Compound  Space group  System  Theory  Remark  Result
In4HgTe3  P2/c  -  GAM  -  D(E) averaged from about 0.4 eV below to about 0.4 eV above E_F 0.377 states/eV per atom
Y2Sc5InN8  P4/mmm, #123  neutral vacancy on the Y sublattice (site 2 of 2), 32-atom cell  r2SCAN  -  avg. 1NN radial relaxation around the defect (+ outward, − inward) 0.069 Å; largest atomic shift in the host crystal 0.107 Å
LiHfPtAl  F-43m, #216  Ge-for-Al substitution, 1 in 8  HSE06  doubtful: it includes the strain energy of another functional's geometry  ΔE_sub 1.64 eV
tetragonal PbVO3  -  N-for-O substitution (1-fold site), 8.33% N  TPSS  -  D(E) averaged from about 0.4 eV below to about 0.4 eV above E_F 0.201 states/eV per atom; spin polarization near E_F 74.86 %; total spin moment per cell 3.012 μB; largest local magnetic moment (spin contribution) 0.944 μB
CdIn2O4  I41/amd, #141  Bi-for-Cd substitution, 1 in 4  r2SCAN  -  ΔE_sub 1.59 eV
W3PN2  R32, #155  -  r2SCAN  -  average volume per atom 11.9 Å³/atom
In7GaP8  Fmm2  neutral P-on-In antisite (site 1 of 3), 32-atom cell  r2SCAN+D3(BJ)-ATM  -  total spin moment per cell 0.000 μB; largest local magnetic moment (spin contribution) 0.000 μB
KNaSmNbO5  P4/nmm, #129  neutral Na on the K site, 36-atom cell  SCAN+rVV10  -  total spin moment per cell 20 μB; largest local magnetic moment (spin contribution) 4.952 μB
ZrSnGeSiO8  Pm  -  PBEsol  -  enthalpy of formation -2.32 eV per atom
Al3B2P3As2  R3m, #160  neutral vacancy on the Al sublattice (next to 4 P), 70-atom cell  PBEsol  doubtful  theoretical widest band gap in the vicinity of the Fermi level 0.407 eV
Sc3GeS2  P-3m1, #164  (11-20) facet, 5.6 Å film  HSE06  -  D(E) averaged from about 0.2 eV below to about 0.2 eV above E_F 0.392 states/eV per atom
ScTiCu4Al2  Fddd, #70  neutral vacancy on the Cu sublattice, 32-atom cell  HSE06  -  D(E) averaged from about 0.4 eV below to about 0.4 eV above E_F 0.243 states/eV per atom
CdZn3S3Te  Cm, #8  (010) facet, 7.9 Å film  HSE12s  -  theoretical energy gap 2.98 eV
Zr10Ga6N  P-31m, #162  neutral vacancy on the Zr sublattice (site 3 of 3), 34-atom cell  HSE12s  -  D(E) averaged from about 0.4 eV below to about 0.4 eV above E_F 0.636 states/eV per atom
ordered InP0.8As0.2  C2/m, #12  neutral vacancy on the In sublattice (site 1 of 3), 30-atom cell, from the pure elements  PBEsol  -  formation enthalpy 2.29 eV
Mn12Ge5  R32, #155  neutral vacancy on the Ge sublattice (11-fold site), 34-atom cell  r2SCAN  -  D(E) averaged from about 0.4 eV below to about 0.4 eV above E_F 0.652 states/eV per atom; spin polarization near E_F -46.85 %; total spin moment per cell 85.56 μB; largest local magnetic moment (spin contribution) 3.908 μB